DFT results

Rb₂Sc₂As₂O (#139) by r2SCAN+rVV10 => bulk modulus 41 GPa